First-principles data

Compound; Space group; Theory; Remark; Net magnetic moment [μB per atom]; measured
RbGd2F7; C2/m; DFT (PBE); -; 0.00; -
Pb2HgO2Br2; C2/m; r2SCAN+rVV10; -; 0.00; -
Be2(HSO4)2(SO4); C2; DFT (PBE); -; 0.00; -
K2Co2O5; Cmce; r2SCAN+U; -; 0.00; -
YNb2Ir3; P4/mmm; DFT (r2SCAN); -; 0.00; -
TiVO4; C2221; r2SCAN+U; -; 0.17; -
RbBi2CuSe3S; Cmcm; r2SCAN+rVV10; -; 0.00; -
LiSbBr4; P2/m; HSE06+D3; -; 0.00; -
ScAlSi; I41md; DFT (r2SCAN); -; 0.00; -
InOCl; Pmmn; optB86b-vdW; -; 0.00; -
CoTe; P63/mmc; r2SCAN+rVV10; -; 0.00; -
GeTa2O6; Cc; DFT (PBE); -; 0.00; -
Ba2CrF6; P-1; DFT (PBEsol); -; 0.00; -
LuNiAl2; Cmcm; DFT (r2SCAN); -; 0.00; -
NiFeVO4; Cm; r2SCAN+U; -; 0.43; NiFeVO4 (spinel, Fd-3m): saturation moment per atom = 0.1 μB (0 K)
Li2Mn2O3; I4/mmm; DFT (r2SCAN); the magnetic order is undecided; 0.00; -
cubic spinel ZnAl2S4; -; DFT (PBE); -; 0.00; -
TiTaOs2; P4/mmm; DFT (PBE); -; 0.00; -
osbornite (TiN); -; DFT (r2SCAN); -; 0.00; -
KClO4; Cmcm; DFT (PBE); -; 0.00; -
SrCoO2; I-42d; r2SCAN+U; -; 0.00; -
KLi2Be3P3; P63/mmc; DFT (r2SCAN); -; 0.00; -
K4Ni3F11; Cmmm; r2SCAN+U; -; 0.00; -
Ni4Mn5O14; P-1; r2SCAN+U; -; 0.30; -